- Cu2O(100) with 5.6 bridging OH per nm² (a model of copper's native oxide) versus amorphous Si3N4 with 4.3 NH2 and 4.3 NH per nm², initial uptake of MoF6 with no inhibitor, precursor pressure of 10 Pa: transition-state theory on r2SCAN+rVV10 (no better than guessing on published processes) (remark: this method missed its lab check on sticking probabilities; first steps on ideal surfaces, not a film's selectivity; one patch of a glass that a learned potential made; the slab has a lower form; this approach missed its lab check on selectivity) log10(rate on oxidised Cu / rate on Si₃N₄) at 250 °C 0.2, log10(rate on oxidised Cu / rate on Si₃N₄) at 400 °C 1.0, log10(rate on oxidised Cu / rate on Si₃N₄) at 550 °C 1.7